We ran r2SCAN+rVV10 on initially bare bixbyite Y2O3(111), after adsorbing 9.3 HCl per nm² (1.94 nm² cell) (remark: a rebuilt layer, which a real surface needn't reach) and found that its lowest empty level of the top half of the slab, measured from vacuum is -2.68 eV.

We ran r2SCAN+rVV10 on the reconstructed hydroxylated (0001) surface of hexagonal La2O3, carrying OH groups, following adsorption of 5.0 HF per nm² (1.20 nm² cell) (remark: a rebuilt layer, which a real surface needn't reach) and found that its lowest empty level of the top half of the slab, measured from vacuum is -1.23 eV.